DFT results

* gas-phase dissociation InH3(C2H4)⁺ (rearranged) → InH3⁺ (as loosely held pieces) + C2H4: ωB97M-V//ωB97X-D3(BJ) (remark: not checked against measurements) 0 K dissociation energy 2.44 eV
* CsCl-type NiAl(110) / one sheet of graphene / CsCl-type NiAl(110) junction, listed from the bottom up, matched at 8:18:8 surface cells, strained by up to 1.4%, close-packed rows parallel, taking the sheet's zigzag rows: LAK + Landauer transport (remark: the same calculation in r2SCAN missed its lab check on sharp joins of pure metals; an idealized interface; a lower structure may exist) areal resistance 35.2 fΩ m², 1 − T̄ (T̄ = mean electron transmission probability) 97.3 %, Landauer–Büttiker conductance per unit area 0.02763 ×10¹⁵ S/m²
* isolated neutral He–Cr atom pair, lowest-energy state found, with respect to the isolated atoms: scalar-relativistic ωB97M-V (remark: not checked against measurements) interaction energy at a separation of 0.6 Å 74.62 eV, interaction energy at a separation of 0.7 Å 47.13 eV, interaction energy at a separation of 0.8 Å 30.21 eV, interaction energy at a separation of 0.9 Å 19.29 eV, interaction energy at a separation of 1 Å 12.27 eV, interaction energy at a separation of 1.1 Å 7.814 eV
* single Cu adatom on Cu(111) with a 3:1 Cu:Cr mixed surface layer: GGA-PBEsol (remark: the added element's arrangement is assumed) shortest distance to an Cu atom at the most stable adsorption site 2.35 Å, vertical distance above the outermost atom of the clean surface, at the minimum-energy site 1.62 Å, Bader charge at the preferred adsorption site -0.01 e, magnitude of the Hirshfeld atomic spin population N↑ − N↓ of the adatom at the minimum-energy site 0.05 μB
* LaSn2 [No. 65], r²SCAN meta-GGA geometry, axes labelled b, c, a from longest to shortest: HSE mean Fermi velocity vF 8.11 ×10⁵ m/s
* hydroxylated (111) surface of bixbyite-type Y2O3 with a bridging OH coverage of 3.1 nm⁻², surface O atom (bonded to 3 Y, and to Si of the adsorbate; level with the adsorbate-free surface's top heavy atom) beside the adsorbed product of the step O-H* + SiMe3(NMe2) → O-SiMe3* + HNMe2, surface coverage 0.52 nm⁻²: HSE06 ΔSCF on r²SCAN+rVV10 geometries (remark: its lab check passed, but had no case like this; the product may have lower forms) oxygen 1s ionisation energy referred to the adsorbate-free surface's vacuum level after calibration against a single measured line 534.39 eV, O 1s core-level shift with respect to the substrate line 1.58 eV
* gas-phase ion-pair dissociation e⁻ + TaClBr4 → TaBr4⁺ + Cl⁻ + e⁻: B2GP-PLYP-D3(BJ)//ωB97X-D3(BJ) (remark: not checked against measurements) thermochemical threshold at 0 K 6.86 eV
* gas-phase dissociative electron attachment e⁻ + NtBu → (CH3)2CN⁻ + CH3, parent molecule: tert-butylnitrene: ωB97M-V//ωB97X-D3(BJ) (remark: not checked against measurements) thermochemical threshold at 0 K 0.30 eV
* Nb [Im-3m]: r²SCAN (remark: not checked against measurements) area-normalised bulk conductance in the ballistic limit ([1-1-1] direction, 300 K) 1.85 ×10¹⁵ S/m²
* the reaction Mo(PhEt)2* + O* → Mo(cyclo[C(CHCH3)CHCHCHCHCH])(PhEt)* + OH* on Mo(110) precovered with 4.6 O per nm², 1.75 nm² cell, PhEt: ethylbenzene: harmonic transition-state theory on r²SCAN+rVV10//rev-vdW-DF2 (remark: the same calculation in rev-vdW-DF2 missed its lab check on clean surfaces' barriers; may be too fast, as any rise to the separated fragments isn't counted) log10(kf/s⁻¹) at 200 °C, per site at unit coverages -3.2, log10(kf/s⁻¹) at 300 °C, per site at unit coverages -0.4, log10(kf/s⁻¹) at 400 °C, per site at unit coverages 1.6
* amorphous HfO2 with 6.7 OH per nm², reaction [C5H7O2]* + HfCp2Cl2 → Cl* + [C5H7O2]Hf(C5H5)2Cl* (HfCp2Cl2 = dichlorobis(cyclopentadienyl)hafnium) at a full inhibitor layer of acetylacetone (enol) (bound by Hacac + OH* → C5H7O2* + H2O; 3.3 per nm²), 1.19 nm² cell: rev-vdW-DF2//r²SCAN+rVV10 (remark: not checked against measurements; from a constrained structure, not a true saddle; one patch of a glass that a learned potential made) saddle-point energy relative to the isolated reactants 1.61 eV, transition-state energy relative to the adsorbed state 2.24 eV
* the reaction RuH(PF2)(PF3)* → RuH(PF2)* + PF3* on Ru(0001): harmonic transition-state theory on r²SCAN+rVV10//rev-vdW-DF2 (remark: the same calculation in rev-vdW-DF2 missed its lab check on barriers; an earlier saddle may be higher) lg(k_fwd/s⁻¹) at 200 °C 8.9, lg(k_fwd/s⁻¹) at 300 °C 9.6, lg(k_fwd/s⁻¹) at 400 °C 10.1, log10 of the site-normalized backward rate constant in s⁻¹ at unit coverages, 300 °C 7.2
* the gas-phase dissociative electron attachment e⁻ + PdBr2 → PdBr⁻ + Br: B2GP-PLYP-D3(BJ)//ωB97X-D3(BJ) (remark: not checked against measurements) thermochemical threshold at 0 K -0.29 eV
* a-SiO2 slab with 4.1 surface OH per nm², tetrakis(dimethylamido)hafnium adsorbed on a full inhibitor layer of butanoic acid (bound by nPrCOOH + OH* → C4H7O2* + H2O; 3.4 per nm²), 1.45 nm² supercell: transition-state theory on optB88-vdW//r²SCAN+rVV10 (remark: not checked against measurements; one patch of a glass that a learned potential made; the slab has a lower form; with estimated vibrations) Ea(molecular desorption, 250 °C) in the Arrhenius rate law 1.07 eV, log10 k_des (k_des in s⁻¹) for desorption of the intact molecule at 150 °C 6.4, log10 k_des (k_des in s⁻¹) for desorption of the intact molecule at 250 °C 8.8, log10 k_des (k_des in s⁻¹) for desorption of the intact molecule at 350 °C 10.5
* fluorinated wurtzite ZnO(0001), with 5.6 bridging F per nm², after replacing 0.9 O per nm² by 2 F each, reaction O(surface) + 2 HF(g) → 2 F(surface) + H2O(g), 1.08 nm² cell: rev-vdW-DF2//r²SCAN+rVV10 (remark: not checked against measurements; a rebuilt layer, which a real surface needn't reach; the polar slab has an unscreened field) coverage-averaged reaction energy, 0 → this coverage -1.59 eV
* bare CoSi2(111), ending in a Si-Co-Si trilayer, etch step HF(g) → F (on 1 Si) + H (on 1 Co and 1 Si) (HF breaking its H-F bond), 1.10 nm² cell: transition-state theory on r²SCAN+rVV10 (remark: not checked against measurements) base-10 logarithm of the forward rate per unoccupied site in s⁻¹, from the gas at 1 Torr, 25 °C 4.3, base-10 logarithm of the forward rate per unoccupied site in s⁻¹, from the gas at 1 Torr, 250 °C 3.7, base-10 logarithm of the forward rate per unoccupied site in s⁻¹, from the gas at 1 Torr, 600 °C 3.6, log10 of the unimolecular rate constant in s⁻¹ at 25 °C, adsorbed state to transition state 9.4, log10 of the unimolecular rate constant in s⁻¹ at 250 °C, adsorbed state to transition state 10.3